1. ordered AlSb₀.₁₂₅As₀.₈₇₅ [F4̄3m, no. 216], substitutional Ga impurity at the Al site (Ga_Al), ordered alloy, 16e site, 3 As + 1 Sb neighbours at a mean 2.49 Å: HSE06 nearest-neighbour Ga–As distance, charge state 0 2.46 Å, off-center displacement of Ga (charge state 0) 0.01 Å
2. Hf1 O2 [Pca2₁, no. 29], substitutional La impurity at the Hf site (La_Hf), charge +2, spin 3/2, about C1 symmetry, nucleus: O with 2 Hf at 2.01 to 2.12 Å, 1 O at 2.29 Å and 1 La at 2.48 Å, 2.29 Å from the atom with the most spin: HSE06 (remark: a lower, rearranged state exists; the ground state is unsure; the defect's images may have set the spin's place; the electron may be partly the host's own) ¹⁷O principal hyperfine coupling constant (smallest in magnitude) 3.68 MHz, intermediate-magnitude principal value of the ¹⁷O hyperfine tensor 4.35 MHz, ¹⁷O principal hyperfine coupling constant (largest in magnitude) -53.7 MHz, core-polarization contribution to the ¹⁷O isotropic hyperfine coupling constant 16.6 MHz
3. 4H-SiC [P63mc], Mg on Si's site next to P on C's site, 4H polytype, charge +2, spin 3/2, on the quasi-cubic site of C and the quasi-cubic site of Si, about C3v symmetry, nucleus: Si with 4 C at 1.85 to 1.88 Å, 1.85 Å from the atom with the most spin, mean of 6 alike: PBEsol on HSE06 geometries (remark: the isotropic part lacks core polarization) isotropic part of the ²⁹Si hyperfine tensor 6.49 MHz, anisotropic part b of the silicon-29 hyperfine interaction (where A∥ = a + 2b) -0.24 MHz
4. bare (0001) β-Si₃N₄, Zr atom (bonded to 4 N, and to 3 N of the surface) of intact adsorbed Zr(NMe2)4, coverage = 0.67/nm2: r2SCAN ΔSCF on r2SCAN+rVV10 geometries (remark: its lab check passed, but had no case like this; the surface is metastable, as it has a lower form; partly dissociated, with a bond stretched by over 18%; its calibration, in a metal, may not carry over; less sure for a transition metal in a compound) Zr 3d5/2 core-level binding energy (CLBE, from the surface's pre-adsorption vacuum level, aligned to one measured peak) 187.09 eV
5. hydroxylated wurtzite ZnO(0001), with 5.6 bridging OH per nm², ordered monolayer of the aminosilane C8H21NSi (O-H* + R-SiMe2(NMe2) → O-SiMe2R* + HNMe2, R = butyl), 2.22 molecules per nm², 2 per cell: rev-vdW-DF2 (remark: not checked against measurements; the polar slab has an unscreened field) reaction energy per molecule relative to the uncoated surface and gas-phase molecules (negative = favorable) -1.08 eV, monolayer formation energy per unit area from the uncoated surface and the gas (negative if favourable) -2.4 eV/nm²
6. Ga1 In1 O4 Zn1 [P2/m, no. 10], W-O pair (W_In–Oᵢ), ordered cation arrangement, at the In site with 6 O nearest neighbours, mean distance 2.19 Å, net magnetization 0 μB in charge state +1 and 1 μB in charge state 0, metastable structure in charge state +1: DD-r2SCAN + one-dimensional multiphonon theory with HSE06 coupling (remark: other routes probably dominate; such values missed their lab check badly, and real capture can be far faster) σ_n(T = 300 K) for direct multiphonon capture of an electron at a defect of charge +1 1.3e-13 cm²
7. bare (010) β-Ga₂O₃, C atom (in CH3; bonded to 3 H, and to Ga of the surface) of reacted GaMe3 (split into C2H6Ga (on O) and CH3 (on Ga)), coverage = 0.73/nm2: HSE06 ΔSCF on r2SCAN+rVV10 geometries (remark: not checked against measurements; the surface is metastable, as it has a lower form; other products may be lower) ΔE_B(C 1s) relative to gas-phase TMGa (C bound to 3 H and Ga) -0.44 eV
8. hafnon (HfSiO₄), Ti-vacancy pair (Ti_Hf–V_O), spin-1/2 center with charge -1, near-Cs symmetry: PBEsol on HSE06 geometries spin population summed over all Hf atoms 0.01 electrons, spin population summed over all O atoms 0.07 electrons, spin population summed over all Si atoms 0.00 electrons, spin population summed over all Ti atoms 0.92 electrons
9. ordered Mg₀.₅Zn₀.₅Se [P4̄m2, no. 115], substitutional Ta impurity at the Mg site (Ta_Mg), ordered alloy: DD-RSH-CAM nearest-neighbour Ta–Se distance, charge state +3 2.40 Å, off-center displacement of Ta (charge state +3) 0.01 Å, nearest-neighbour Ta–Se distance, charge state +1 2.54 Å, off-center displacement of Ta (charge state +1) 0.01 Å, nearest-neighbour Ta–Se distance, charge state 0 2.58 Å, off-center displacement of Ta (charge state 0) 0.07 Å
10. ZnTe (space group F-43m) doped with Na to 1.1×10²¹ cm⁻³ (6.25% substitution of Zn), neutral dopants in a periodic supercell, lattice constants fixed at the undoped r2SCAN+rVV10 values, without SOC: r²SCAN (remark: not checked against measurements) energy shift of the top of the valence band on doping, with the cores of the host atoms lined up 0.106 eV, valence-band-edge spectral weight after doping 94 %, Na contribution to the valence band maximum 0.1 %, doping-induced conduction band edge shift (aligned at the host cores) 0.150 eV, CBM spectral weight 88 %, fraction of the conduction band edge state on sodium 0.1 %
11. first intermediate in the aqueous cleavage of the Zr-O bond of Zr(OH)3-OZr(OH)3 (a cluster model of ZrO2) by acetic acid, 3 further explicit waters, etchant at 1 mol/L, a path on which the metal first binds the new group; at this point: with the bond whole and a new group other than water on the metal: B3LYP-D4/C-PCM Zr–O distance to the leaving group 2.183 Å
12. Al2 Pt1 [Fm3̄m, no. 225], N interstitial (Nᵢ), metastable site, N coordinated by 4 Al, Pt host atoms relaxed off their lattice sites, 0.94 Å from nearest ideal Pt site: RPBE on rescaled r2SCAN geometries (remark: not checked against measurements; the lowest interstitial has a host atom off its site, which may take a high barrier to reach) energy relative to r2SCAN's most stable site (N next to 4 Al, host Pt displaced off the lattice sites), without zero-point energy 0.05 eV
13. a-InGaO (In:Ga = 1:1), In atom (bonded to 5 O; 3.27 Å from the defect) at an O vacancy holding one H (charge -1; as H on metal; the missing O was bonded to 3 In and 1 Ga; nearest metals Ga at 1.7 Å, In at 2.0 Å, In at 2.4 Å, In at 2.7 Å and In at 2.9 Å): HSE06 on r2SCAN geometries (remark: such values missed their lab check, which had only other elements; a learned potential made the glass; the structure isn't a minimum in HSE06; it may ionize in a larger cell; metals trap two of the electrons, and in HSE06 such forms are almost never as stable as charge +1; the sign means little, as η is near 1) ¹¹⁵In quadrupolar coupling constant C_Q 203 MHz
14. a-GaZnO (Ga:Zn = 5:1), O atom (neighbours Ga at 1.86 Å (which has 4 O), Ga at 1.89 Å (5 O), Zn at 2.04 Å (4 O)), quenched, defect-free, sample ID 2, 1 eV broadening applied, energy calibrant: measured ZnO peak: r2SCAN with a full core hole (remark: such values missed their lab check; a learned potential made the glass) O K-edge onset energy (σ = 0.25 Mb) 532.49 eV, center of gravity of the O K-edge absorption from 528 to 548 eV 538.40 eV, O K-edge XAS peak position (1st of 2 peaks) 534.1 eV, energy position of oxygen K-edge XANES peak 2 of 2 540.5 eV
15. In1 Lu2 Ni2 [Cmmm, no. 65], with lattice parameters ordered a < b: HSE06 (remark: not checked against measurements) ρ₀λ product along a (constant mean free path approximation) 9.74 ×10⁻¹⁶ Ω m², resistivity–mean free path product for transport along b, constant-λ approximation 27.8 ×10⁻¹⁶ Ω m², ρλ along the c axis at constant λ 11.2 ×10⁻¹⁶ Ω m², (ρ₀λ)_avg, average over transport directions, constant mean free path 13.2 ×10⁻¹⁶ Ω m²
16. clean GaAs(110) surface, Al atom (in C2H6Al; bonded to 2 C, and to 2 As of the surface) of the adsorbed product of the step AlMe3 → AlMe2* + Me*, coverage = 0.74/nm2: r2SCAN ΔSCF on r2SCAN+rVV10 geometries (remark: not checked against measurements; the product may have lower forms) Al 2p3/2 XPS binding energy relative to that of Al with 3 C neighbours in trimethylaluminium vapour -1.33 eV, initial-state contribution to the Al 2p3/2 core-level binding-energy shift relative to Al bonded to 3 C in gaseous AlMe3 1.22 eV, final-state relaxation contribution to the Al 2p3/2 XPS shift relative to Al bonded to 3 C in the gas-phase AlMe3 molecule -2.55 eV
17. Ga1 P1, Mg-vacancy pair (Mg_Ga–V_P), charge -3, spin 1/2, about Cs symmetry, nucleus: Ga with 3 P at 2.42 to 2.51 Å and 1 Mg at 2.95 Å, with the most spin, mean of 2 alike: HSE06 (remark: the isotropic part lacks core polarization) ⁶⁹Ga principal hyperfine coupling constant (smallest in magnitude) 1858 MHz, ⁶⁹Ga A-tensor eigenvalue of intermediate magnitude 1873 MHz, ⁶⁹Ga principal hyperfine coupling constant (largest in magnitude) 1959 MHz
18. the aqueous oxidation of the Ge-H bond of Ge(GeH3)3-H (a cluster model of germanium) by H2O2 with HF, 3 further explicit waters, etchant at 1 mol/L, its parts already together, one-step oxidation: B3LYP-D4/C-PCM (remark: this method missed its lab check; B3LYP-D4 and ωB97M-V disagree, so the saddle may be misplaced; ωB97M-V's barriers for Ge and SiGe are far above those from measured etch rates) Gibbs free energy increase at 25 °C between the two points that define the ωB97M-V barrier 101.3 kJ mol⁻¹
19. AlMe2(OiPr) adsorbed on W(110), with half a layer of O in threefold hollows (2×1), 0.88 intact molecules per nm²: vdW-DF2 (remark: not checked against measurements; counts from the monomer, though the vapour can be largely dimers; at best metastable, as a reacted form is lower in r2SCAN+rVV10) adsorbate binding energy E_b (more negative = stronger binding) -1.86 eV
20. wurtzite AlN [P63mc], Ag on Al's site, charge +1, spin 3/2, about C3v symmetry, nucleus: N with 3 Al at 1.88 to 1.90 Å and 1 Ag at 2.12 Å, 2.12 Å from the atom with the most spin, mean of 3 alike: HSE06 spin-up minus spin-down p occupation in the atom's PAW sphere 0.353 electrons
21. amorphous In-Ga-Zn-O (In:Ga:Zn = 1:2:1), Ga atom (bonded to 4 O; 3.19 Å from the defect) at an O vacancy holding one H (charge +1; as H on metal; the missing O was bonded to 1 In, 1 Ga and 1 Zn; nearest metals Ga at 1.8 Å, Zn at 2.3 Å, In at 2.6 Å, Ga at 3.2 Å and Zn at 3.3 Å): LAK on r2SCAN geometries (remark: such values missed their lab check; a learned potential made the glass) ⁷¹Ga quadrupole coupling constant (C_Q) -9.2 MHz
22. Ru(0001) with a (2×2) O adlayer at quarter-monolayer coverage in hcp hollows, band of the antisymmetric C-H stretch of CH3 bonded to three Ru (one mode per cell) at the reacting site after the step AlMe3 → AlMe2* + Me*, in-plane cell area of 1.0 nm²: r2SCAN+rVV10 (remark: not checked against measurements; the product may have lower forms) per-cell infrared absorption intensity for light polarized normal to the surface 0.0 km/mol
23. a 6-layer stack of BN in Ab Bc Ab Ca Ab Bc stacking, sites lettered from the bottom, anions in capitals: optB86b-vdW (remark: not checked against measurements) a (constrained to the monolayer lattice constant a_ML) 2.510 Å, potential step ΔV (upper minus lower vacuum) 138.8 mV, out-of-plane 2D polarization (positive upward) 1.229 pC/m
24. Zn2SnO4 [P4122], Ir on Sn's site, with the pure elements as reservoirs: HSE06 (remark: a hybrid suits this metal reservoir poorly; not checked against measurements) formation energy with the Fermi level at midgap 3.02 eV, equilibrium charge state for a mid-gap Fermi level 0.00 e, formation energy at the VBM for charge state +2 0.90 eV, formation energy at the VBM for charge state +1 1.49 eV, formation energy at the VBM for charge state 0 3.02 eV, formation energy at the VBM for charge state -1 5.88 eV